Computed values

## the gas-phase dissociative ionization e⁻ + Nb(vinyl)Cl4 → Nb(vinyl)Cl3 + Cl⁺ + 2 e⁻
r2SCAN-D4//ωB97X-D3(BJ) results
remark: not checked against measurements
thermochemical threshold energy at 0 K: 16.35 eV

## reaction Rh(cyclo[CCH2CH2CHCHCH2CH2CH])(EtCp)* → Rh(EtCp)* + cyclo[CCH2CH2CHCHCH2CH2CH]* on Rh(211)
optB88-vdW//rev-vdW-DF2 results
remark: the same calculation in rev-vdW-DF2 missed its lab check; the saddle is mainly another motion than the bond's breaking
activation barrier from the adsorbed reactant: 0.41 eV